1. ordered AlSb0.5As0.5 (I-42d), at 600 K: r2SCAN+rVV10 median MFP of heat-carrying phonons 170 nm, median velocity of the phonons responsible for heat conduction 2.6 km s⁻¹, median lifetime of heat-carrying phonons 66 ps
2. Tb4Rh7Sb6 (Im-3m): r²SCAN median phonon energy weighted by contribution to the resistivity at 77 K 11 meV
3. LuSBr (Pmmn): r2SCAN+rVV10 V/N 27.5 Å³ per atom
4. SrYAgTe2S (Cmcm): r2SCAN+rVV10 average vibrational frequency of the silver atoms 87 cm^-1, average vibrational frequency of the strontium atoms 96 cm^-1, average vibrational frequency of the yttrium atoms 127 cm^-1, average vibrational frequency of the tellurium atoms 102 cm^-1, average vibrational frequency of the sulfur atoms 213 cm^-1